monoclinic ZrO2 (P2_1/c, no. 14), Ga-for-Zr substitution (GaZr), charge 0, spin 1/2, about C1 symmetry, nucleus: O with 3 Zr at 2.03 to 2.18 Å, 2.93 Å from the atom with the most spin | r2SCAN on HSE06 geometries (remark: a lower, rearranged state exists; in a test radical the isotropic part was over 25% off the all-electron value) | Fermi contact hyperfine coupling a_iso of ¹⁷O: -5.80 MHz | anisotropic part b of the ¹⁷O hyperfine interaction (A∥ = a_iso + 2b): -5.87 MHz
Cu (Fm-3m, no. 225), ordered alloy with Hf substituting for 1 of 16 Cu atoms, neutral Im-3m Cu15Hf cell, [110] uniaxial tensile loading, all other stresses relaxed to zero | r2SCAN | true stress σ at a tensile strain of 1%: 1.13 GPa | true stress σ at a tensile strain of 2.5%: 2.46 GPa | true stress σ at a tensile strain of 3.8%: 3.24 GPa | true stress σ at a tensile strain of 4.4%: 3.51 GPa | true stress σ at a tensile strain of 5%: 3.70 GPa | true stress σ at a tensile strain of 5.5%: 3.79 GPa